{"formula": "amorphous In-Ga oxide (In:Ga = 3:1)", "case": "O atom (bonded to 4 In at 2.10 to 2.24 Å), defect-free, quenched sample 4", "xc": "HSE06 on r2SCAN geometries", "remark": "such values missed their lab check; a learned potential made the glass", "¹⁷O C_Q [MHz]": -2.12}
{"formula": "adsorbed Ir(CH2CHCH2)2(CH2CCH2) on the Si-terminated (011) facet of IrSi (axes chosen so that b < a < c)", "xc": "r2SCAN+rVV10//rev-vdW-DF2", "remark": "the same calculation in rev-vdW-DF2 missed its lab check", "E_form (ref. Ir(s), CH4(g), H2(g)) [eV]": 8.03}